Calculations on the Σ19 (331)[1-10] symmetric tilt grain boundary in diamond-cubic C with PBEsol (remark: from thin grains and few k-points, so it can be tenths of an eV off) yield a calculated band gap Eg of 3.73 eV.

With r2SCAN, we obtain for Ni2In3 (space group P-3m1) (remark: not checked against measurements) a Sharvin conductance per unit area through the (0001) plane of 0.429 ×10¹⁵ S/m², a Sharvin conductance per unit area through the (10-10) plane of 0.551 ×10¹⁵ S/m², a Sharvin conductance per unit area through the (11-20) plane of 0.539 ×10¹⁵ S/m², a Sharvin conductance per unit area through the (10-11) plane of 0.524 ×10¹⁵ S/m² and a direction-averaged specific Sharvin conductance of 0.514 ×10¹⁵ S/m².

With RPBE, we obtain for Ga diffusion along the Σ5(210)[001] STGB in fcc Al (remark: the same calculation in r2SCAN missed its lab check) an activation energy for diffusion along [001] (including any defect formation energy) of 0.54 eV and an activation energy for diffusion along [1-20] (including any defect formation energy) of 0.79 eV.

Calculations on the gas-phase reaction TiCp(NMe2)3 + H2 → TiCpH(NMe2)2 + HNMe2 with transition-state theory on ωB97M-V//PBE0-D3(BJ) (remark: not checked against measurements) yield a log10 of the effective first-order rate constant in s⁻¹ for 100 Pa of coreactant at 200 °C of -11.0, a log10 of the effective first-order rate constant in s⁻¹ for 100 Pa of coreactant at 300 °C of -8.5 and a log10 of the effective first-order rate constant in s⁻¹ for 100 Pa of coreactant at 400 °C of -6.8.

With r2SCAN+rVV10, we obtain for V-doped monoclinic HfO2 (P21/c) with 12.5% of cation sites doped and charge-compensating cation vacancies on 3.12% of cation sites (stress-free, Hf27V4O64 SQS supercell, one configuration) a monoclinic angle β of 98.2 ° and a cell volume per cation of 34.00 Å3.

Calculations on the reaction Ir(MeCp)(chd)* → Ir(cyclo[C(CH2)CHCHCHCH])(chd)* + H* on Ir(111) precovered with 1.2 (MeCp) per nm² (1.61 nm² cell, chd: 1,3-cyclohexadiene) with r2SCAN+rVV10//rev-vdW-DF2 (remark: the same calculation in rev-vdW-DF2 missed its lab check on clean surfaces' barriers; it binds differently on the clean surface) yield a change in apparent activation energy relative to the clean surface, both measured from the gas phase of 0.47 eV.

Calculations on a two-atom system of uncharged Mg and S in free space (lowest-lying state found, classical elastic scattering, repulsive part of the interaction, vs. relative kinetic energy) with scalar-relativistic CCSD(T) (remark: not checked against measurements) yield a σm at 100 eV of 2.68 Å², a σm at 300 eV of 1.43 Å², a σm at 1000 eV of 0.664 Å² and a σm at 3000 eV of 0.263 Å².

With PBE0-D3(BJ)//ωB97X-D3(BJ), we obtain for the ZrCl4 + CO dissociation channel of the isolated ZrCl4(CO) molecule (remark: not checked against measurements) a BDE(0 K) of 0.27 eV.

With CCSD(T)//PBE0-D3(BJ), we obtain for the gas-phase reaction Ni(acac)2 + HF → NiF(acac) + Hacac (acac: acetylacetonato) (remark: not checked against measurements; a ground state's spin is unsure) a ΔH(298 K) of reaction of 102.8 kJ/mol.

With rev-vdW-DF2, we obtain for the formation of C5H5* and SiCl3* from cyclo[CH(SiCl3)CHCHCHCH]* on PtSi(011) with Si termination (lattice constants b < a < c) (remark: not checked against measurements) a reaction energy for separately adsorbed reactants and products of 0.00 eV.

Calculations on wurtzite AlN with Sc on 41.7% of the cation sites, with the dopants filling adjacent basal planes in turn (stress-free, Al28Sc20N48 cell, lowest unconstrained path found for polarization reversal in 48 formula units) with r2SCAN (remark: not checked against measurements; its saddle is one of uniform reversal) yield an energy barrier for polarization reversal of 54.0 meV per formula unit.

With r2SCAN+rVV10, we obtain for (Ga, Lu)-codoped w-AlN with Ga on 4.17% and Lu on 4.17% of cation sites (stress-free, Al44Ga2Lu2N48 SQS supercell, one configuration) a mean Z*⊥(N), perpendicular to c of -2.56 e and a mean Born dynamical charge of N along [0001] or [001] (c axis) of -2.71 e.

Calculations on C15 Laves phase BaPt2 (r2SCAN lattice parameters and atomic positions) with r2SCAN + Boltzmann transport with a constant mean free path (remark: not checked against measurements) yield a transverse orbital magnetoresistance ratio averaged over three axes for field times mean free path of 100 T nm of 1.5 %, a transverse orbital magnetoresistance ratio averaged over three axes for field times mean free path of 1000 T nm of 80 %, a longitudinal orbital magnetoresistance Δρ/ρ at Bℓ = 100 T nm, averaged over three axes of 0.59 % and a longitudinal orbital magnetoresistance Δρ/ρ at Bℓ = 1000 T nm, averaged over three axes of 20 %.

With transition-state theory on r2SCAN+rVV10, we obtain for the reaction H* + H* → H2(g) (recombinative desorption) at the two atoms of one dimer (Si-H and Si-H) on Si(001)-(2×1):H with one Ga atom at the nearest non-bonded equivalent top-layer site to the reaction site (hydrogen-free gallium atom, 2.36 nm² lateral cell) (remark: this method missed its lab check on barriers) a common logarithm of the reaction rate constant over the barrier (s⁻¹) at T = 400 °C of -6.1, a common logarithm of the reaction rate constant over the barrier (s⁻¹) at T = 600 °C of -1.6, a common logarithm of the reaction rate constant over the barrier (s⁻¹) at T = 800 °C of 1.2 and a common logarithm of the reaction rate constant over the barrier (s⁻¹) at T = 1000 °C of 3.2.

Calculations on the gas-phase reaction [InH2I]2 → 2 InH2I with a collision-limit estimate on CCSD(T)//PBE0-D3(BJ) (remark: not checked against measurements) yield an upper bound on log10(k∞/s⁻¹) at 200 °C of 5.8, an upper bound on log10(k∞/s⁻¹) at 300 °C of 7.9 and an upper bound on log10(k∞/s⁻¹) at 400 °C of 9.4.

Calculations on anatase-phase TiO2 in which 1 N and 1 F replace O atoms in a cell of 16 formula units (most stable arrangement identified, unstressed, Pmm2 (No. 25), ideal anatase frame with a ≤ b) with LDA (remark: not checked against measurements) yield a cell length a of 3.743 Å, a length of lattice vector b of 3.759 Å, a c-axis length of 9.459 Å and a unit-cell volume per formula unit (V/Z) of 33.27 Å3.

Calculations on the stepwise complex formation equilibrium [CoF3(H2O)3] + F⁻ ⇌ [CoF4(H2O)2]⁻ + H2O in aqueous medium with r2SCAN-D4/SMD//B3LYP-D4 with 12 explicit outer waters (remark: the same calculation in ωB97M-V/SMD missed its lab check; the method's mean absolute error on like measurements is 1.9 log units) yield a lg K for complex formation at 25 °C of -2.5.

With HSE06, we obtain for the Si self-interstitial (Si_i) in low quartz (SiO2) (q = +1, S = 1/2, approximately C1 symmetry) (remark: the state is in doubt) a spin population summed over all O atoms of 0.28 electrons and a spin population summed over all Si atoms of 0.72 electrons.

With ωB97M-V//ωB97X-D3(BJ), we obtain for the exit-channel complex of the gas-phase MoO2F2 + H → MoO2F + HF abstraction (spin multiplicity 2) (remark: not checked against measurements) a ΔH(298 K) relative to separated reactants of -72.3 kJ/mol.

With CCSD(T)//PBE0-D3(BJ), we obtain for the gas-phase reaction Pt(CO)3(PEt3) → Pt(CO)2(PEt3) + CO (remark: not checked against measurements) a bond-breaking enthalpy at 298 K of 58.6 kJ/mol.

With B2GP-PLYP-D3(BJ)//ωB97X-D3(BJ), we obtain for the gas-phase dissociative ionization e⁻ + AlHEt2 → AlHEt + C2H5⁺ + 2 e⁻ (remark: not checked against measurements) a thermochemical reaction threshold ΔE(0 K) of 11.26 eV.

Calculations on the gas-phase reaction HfI4 + Si(OSiH3)3 → HfI3 + SiI(OSiH3)3 (second reactant: a molecular model of an E′ centre, which is a threefold Si with an unpaired electron; surface modeled: silica) with transition-state theory with Eckart tunneling on r2SCAN-D4//ωB97X-D3(BJ) (remark: not checked against measurements; another of the model's groups binds in the highest saddle, which may lie too low; overstated, as the saddle lies below the reactants; strong spin-orbit coupling is left out) yield a log10(k∞/cm³ molecule⁻¹ s⁻¹) at 100 °C of -17.1, a log10(k∞/cm³ molecule⁻¹ s⁻¹) at 200 °C of -17.0, a log10(k∞/cm³ molecule⁻¹ s⁻¹) at 300 °C of -16.9 and a log10(k∞/cm³ molecule⁻¹ s⁻¹) at 400 °C of -16.7.

Calculations on an adlayer of atomic Cl on Mo/Si-terminated tetragonal MoSi2(110) (1.25 nm² cell) with rev-vdW-DF2 (remark: not checked against measurements) yield an average formation energy per adsorbate at a coverage of 0.8 nm⁻², relative to gas-phase Cl2 of -2.31 eV, an average formation energy per adsorbate at a coverage of 3.2 nm⁻², relative to gas-phase Cl2 of -2.19 eV, an average formation energy per adsorbate at a coverage of 5.6 nm⁻², relative to gas-phase Cl2 of -2.10 eV, an average formation energy per adsorbate at a coverage of 7.2 nm⁻², relative to gas-phase Cl2 of -1.96 eV, an average formation energy per adsorbate at a coverage of 8.8 nm⁻², relative to gas-phase Cl2 of -1.85 eV and an average formation energy per adsorbate at a coverage of 9.6 nm⁻², relative to gas-phase Cl2 of -1.79 eV.

Calculations on the C-N pair (C_O–N_O) in alpha-Al2O3 (space group R-3c) (charge +3, C1 symmetry, local vibrational mode: the 2nd highest of 2, shared by the defect's C and N) with r2SCAN (remark: may lie within the host's longitudinal optical band) yield a proportion of the vibrational mode's kinetic energy localised on the carbon of the defect of 0.34, a proportion of the vibrational mode's kinetic energy localised on the nitrogen of the defect of 0.30, a normalized kinetic energy distribution (KED) weight in the mode for a neighboring O atom 1.47 Å away from the defect's C of 0.11, a normalized kinetic energy distribution (KED) weight in the mode for a neighboring Al atom 1.93 Å away from the defect's N of 0.02 and a vibration angle of the defect's C atom with respect to the c-axis of 38 °.

Calculations on an isolated ZrO2(111) slab of 2 cation planes built from the cubic P-43m phase (adsorbate-free) with HSE06 on r2SCAN+rVV10 geometries (remark: not checked against measurements; the film left that phase as it relaxed, and what it became depends on the search) yield a surface excess energy per unit area relative to the parent crystal, averaged over both sides of 1.038 J m-2, a relative energy with the bulk monoclinic (P21/c) phase set to zero of 854.8 meV per cation and a vacuum-level difference ΔE_vac between the two sides (absolute value) of 0.00 eV.

With PBEsol on rescaled r2SCAN geometries, we obtain for a freestanding 0.67-nm-thick (110)-oriented thin film of Rh (space group Fm-3m) (slab of 5 atomic layers, ordered Cl adlayer (9.8 atoms/nm²) on the top surface) (remark: functionals differ widely on its moments) a max. site magnetic moment of 0.00 Bohr magnetons.

With RPBE//rev-vdW-DF2, we obtain for SiBr2I adsorbed on Si-terminated TiSi(210) (axes b < c < a) (remark: the same calculation in rev-vdW-DF2 missed its lab check; some starts fell apart, so it may be short-lived) an energy of formation from HBr(g), SiH4(g), HI(g) and H2(g) of -2.84 eV.

With ωB97X-D3(BJ), we obtain for the gas-phase ligand-exchange reaction ScCl3 + AlI3 → ScCl2I + AlClI2 a length of the newly formed Sc–I bond in the first product of 2.61 Å, a Mayer bond order between the newly bonded Sc and I atoms in the first product of 1.16 and a net atomic charge of Sc in the first product by Hirshfeld partitioning of 0.62 e.

With ωB97X-D3(BJ), we obtain for the transition state of the gas-phase reaction Ru(chd)(CO)2 + SiH3NHSiH3 → RuH(N(SiH3)2)(chd)(CO)2 (singlet path; second reactant: a molecular model of an imide bridge; surface modeled: silicon nitride; chd: 1,3-cyclohexadiene) a length of the breaking H–N bond of 1.59 Å, a H-N Mayer bond order (breaking bond) of 0.20, a Ru-H distance (forming bond) of 1.60 Å, a Mayer bond order of the forming Ru-H bond of 0.63, a Ru-N distance (forming bond) of 2.18 Å and a Mayer bond order of the forming Ru-N bond of 0.46.

Calculations on Th at the Ir(111)/α-quartz SiO2(0001) coincidence interface with O-terminated SiO2 (one impurity atom per 0.83 nm², near-coincidence match of 13:4 surface cells, in-plane rotation 13.9°, misfit accommodated by straining SiO2 -0.4% and -0.4%) with r2SCAN (remark: not checked against measurements; an idealized interface, with no sites tried inside the SiO2; the partner has distorted; the fracture surfaces are metastable; the bare oxygen-rich face may have a lower form) yield a free-surface segregation energy of a solute from a substitutional site in bulk Ir to the Ir fracture surface (negative if bound) of -4.58 eV.

With DLPNO-CCSD(T)/CBS//B3LYP-D4 plus ωB97M-V/SMD solvation, we obtain for the reaction of CH3C(O)OOH with Si(OH)(CH3)(SiH3)2 in water to give CH3COOH and Si(OH)(CH3)(SiH3)(OSiH3) (undissociated species, c = 1 mol/L, pure H2O as implicit solvent only) (remark: checked against only a few measurements) a free-energy change ΔG from reactants to products at 25 °C of -543.9 kJ/mol.

With PBE0-D3(BJ)//ωB97X-D3(BJ), we obtain for the gas-phase dissociative electron attachment e⁻ + SiF3(OPh) → SiF2(OPh)⁻ + F (remark: not checked against measurements) a thermochemical reaction threshold ΔE(0 K) of 4.43 eV.